DFT results

PW91 predicts that FeB-type TiSi (Pnma) has a density of electronic states g(E) within roughly 0.2 eV on either side of the Fermi level of 0.300 states/eV per atom.
LDA predicts that the (100) ordered Zr<sub>0.5</sub>Ti<sub>0.5</sub>Si surface (Pmn2<sub>1</sub>, No. 31) (7.5 Å thick) has a density of electronic states g(E) within roughly 0.2 eV on either side of the Fermi level of 0.573 states/eV per atom.
rev-vdW-DF2 gives the (001) N<sub>3</sub>Ti<sub>2</sub>Zr surface (Immm, No. 71) (9.3 Å thick) a density of electronic states g(E) within roughly 0.2 eV on either side of the Fermi level of 0.371 states/eV per atom.
rSCAN gives Ga2NAs (P3m1) a density of electronic states g(E) within roughly 0.2 eV on either side of the Fermi level of 0.115 states/eV per atom.
revPBE+D3 predicts that the (100) epsilon-Au<sub>3</sub>In surface (4.7 Å thick) has a density of electronic states g(E) within roughly 0.2 eV on either side of the Fermi level of 0.302 states/eV per atom.
r2SCAN predicts that cadmium metal (I4/mmm, No. 139) has a density of electronic states g(E) within roughly 0.2 eV on either side of the Fermi level of 0.297 states/eV per atom and a mean Fermi velocity ⟨v<sub>F</sub>⟩ of 14.62 10⁵ m/s.
LDA predicts that a 2D sheet of GePbSnTe<sub>4</sub> (R3m, No. 160) (thickness 1 layer) has a density of electronic states g(E) within roughly 0.2 eV on either side of the Fermi level of 0.564 states/eV per atom.
PBE gives a (001) film of Pd (about 10 Å thick) a density of electronic states g(E) within roughly 0.2 eV on either side of the Fermi level of 2.012 states/eV per atom.
PBE+rVV10L gives the (110) surface of TiSnTe4 (Imma) (11.4 Å film) a density of electronic states g(E) within roughly 0.2 eV on either side of the Fermi level of 0.489 states/eV per atom.
vdW-DF-cx predicts that a 2D sheet of Hf<sub>3</sub>SSe<sub>2</sub>Te<sub>3</sub> (Cm, No. 8) (thickness 1 layer) has a density of electronic states g(E) within roughly 0.2 eV on either side of the Fermi level of 0.205 states/eV per atom.
PBE gives a (001)-oriented film of AgAu<sub>4</sub> (parent-cubic {110} orientation, thickness of about 7 Å, with replacement of the outermost gold by platinum) a density of electronic states g(E) within roughly 0.2 eV on either side of the Fermi level of 0.673 states/eV per atom.
revPBE predicts that AuPd<sub>2</sub> (Cmcm, No. 63) has a density of electronic states g(E) within roughly 0.2 eV on either side of the Fermi level of 1.182 states/eV per atom.
PBE+D3(BJ) predicts that a sheet of YCl (R-3m) (1 layer) has a density of electronic states g(E) within roughly 0.2 eV on either side of the Fermi level of 1.585 states/eV per atom.
r2SCAN gives the (110) B2 RuTi surface (4.3 Å thick) a density of electronic states g(E) within roughly 0.2 eV on either side of the Fermi level of 0.716 states/eV per atom.
r2SCAN gives TaW (Cmmm, No. 65) a density of electronic states g(E) within roughly 0.2 eV on either side of the Fermi level of 0.749 states/eV per atom and a mean Fermi velocity ⟨v<sub>F</sub>⟩ of 6.452 10⁵ m/s.
LDA predicts that the (010) surface of Nb3CN2 (Immm) (8.8 Å film) has a density of electronic states g(E) within roughly 0.2 eV on either side of the Fermi level of 0.476 states/eV per atom.